BaHfAs2O8 in P-3m1 | SCAN | theoretical VBM–CBM gap: 4.46 eV